{"compound": "ordered Sn0.2Si0.8C", "space_group": "#44", "method": "PET-MAD-S 1.6 (machine-learned potential)", "shear modulus (Hill average) [GPa]": 156.1, "Young's modulus (Hill average) [GPa]": 369.2, "highest zone-centre vibration of the computed cell [cm⁻¹]": 868.1, "Poisson's ratio (Hill average)": 0.182, "Vickers hardness (empirical estimate) [GPa]": 23.58, "longitudinal speed of sound in a polycrystal [km/s]": 9.726}
{"compound": "ScAl2N3", "space_group": "#119", "method": "SevenNet-0 (machine-learned potential)", "shear modulus (Hill average) [GPa]": 69.19, "Young's modulus (Hill average) [GPa]": 184.6, "elastic constant C11 [GPa]": 315.6, "elastic constant C12 [GPa]": 79.40, "elastic constant C13 [GPa]": 160.4, "elastic constant C33 [GPa]": 239.2}
{"compound": "Ti2Pt", "space_group": "#139", "method": "PET-OMAD-S (machine-learned potential)", "shear modulus (Hill average) [GPa]": 72.52, "Young's modulus (Hill average) [GPa]": 188.5, "elastic constant C11 [GPa]": 219.4, "elastic constant C12 [GPa]": 146.7, "elastic constant C13 [GPa]": 111.9, "elastic constant C33 [GPa]": 232.0}
{"compound": "Al4N3P", "space_group": "#25", "method": "PET-MAD-S 1.6 (machine-learned potential)", "shear modulus (Hill average) [GPa]": 93.84, "Young's modulus (Hill average) [GPa]": 234.6, "Poisson's ratio (Hill average)": 0.250, "Vickers hardness (empirical estimate) [GPa]": 14.17, "longitudinal speed of sound in a polycrystal [km/s]": 9.637, "transverse speed of sound in a polycrystal [km/s]": 5.566}
{"compound": "half-Heusler HfCoBi", "method": "LDA", "shear modulus (Hill average) [GPa]": 77.50, "Young's modulus (Hill average) [GPa]": 198.3, "elastic constant C11 [GPa]": 285.0, "elastic constant C12 [GPa]": 82.36, "elastic constant C44 [GPa]": 64.71}
{"compound": "AgIn2AsTe2", "space_group": "#119", "method": "PET-MAD-S 1.6 (machine-learned potential)", "shear modulus (Hill average) [GPa]": 15.80, "Young's modulus (Hill average) [GPa]": 42.49, "elastic constant C11 [GPa]": 70.84, "elastic constant C12 [GPa]": 24.91, "elastic constant C13 [GPa]": 39.00, "elastic constant C33 [GPa]": 62.66}
{"compound": "ordered Mg0.25Hg0.75S0.5Te0.5", "space_group": "#6", "method": "PBEsol", "shear modulus (Hill average) [GPa]": 13.08, "Young's modulus (Hill average) [GPa]": 35.86, "Poisson's ratio (Hill average)": 0.370, "longitudinal speed of sound in a polycrystal [km/s]": 3.072, "transverse speed of sound in a polycrystal [km/s]": 1.393, "elastic Debye temperature [K]": 152.0}
{"compound": "La2Ru2Zn", "space_group": "#71", "method": "MACE-MPA-0 (machine-learned potential)", "remark": "doubtful: the cell is unstable against strain in DFT", "shear modulus (Hill average) [GPa]": 8.95, "Young's modulus (Hill average) [GPa]": 25.98, "Poisson's ratio (Hill average)": 0.451, "longitudinal speed of sound in a polycrystal [km/s]": 3.463, "transverse speed of sound in a polycrystal [km/s]": 1.040, "elastic Debye temperature [K]": 126.2}